DFT results

non-crystalline In-Zn oxide of metal composition In:Zn = 1:3, O atom (of those within 4 Å) whose 1s level changes most at an O vacancy (charge +2)
functional: r²SCAN with a full core hole
remark: such values missed their lab check; a learned potential made the glass; some sites include a lasting rearrangement of the glass
standard deviation (1σ) of the O K-edge absorption centroid shift over 34 sites: 0.29 eV
site-averaged oxygen K-edge X-ray absorption centroid shift (8 sites bonded to 2 indium and 2 zinc atoms, each referenced to the same atom without the defect): -0.01 eV
site-averaged oxygen K-edge X-ray absorption centroid shift (14 sites bonded to 1 indium and 3 zinc atoms, each referenced to the same atom without the defect): -0.01 eV
shift of the O K-edge absorption centroid relative to the same atom without the defect, mean over the 8 sites bonded to 4 Zn: -0.10 eV

a-InGaZnO (In:Ga:Zn = 4:1:1), O atom (of those within 4 Å) whose 1s level changes most at an O vacancy (charge +2)
functional: r²SCAN with half a core hole
remark: such values missed their lab check; a learned potential made the glass; some sites include a lasting rearrangement of the glass
standard deviation (1σ) of the O K-edge absorption centroid shift over 31 sites: 0.30 eV
site-averaged oxygen K-edge X-ray absorption centroid shift (5 sites bonded to 2 indium and 1 gallium atoms, each referenced to the same atom without the defect): -0.21 eV
centroid shift of the O K-edge X-ray absorption, same atom with versus without the defect, mean over 4 sites bonded to 2 In, 1 Ga and 1 Zn: -0.27 eV
shift of the O K-edge absorption centroid relative to the same atom without the defect, mean over the 5 sites bonded to 3 In: -0.23 eV
shift of the O K-edge absorption centroid relative to the same atom without the defect, mean over the 6 sites bonded to 4 In: -0.29 eV
centroid shift of the O K-edge X-ray absorption, same atom with versus without the defect, mean over 4 sites bonded to 1 In, 1 Ga and 1 Zn: 0.17 eV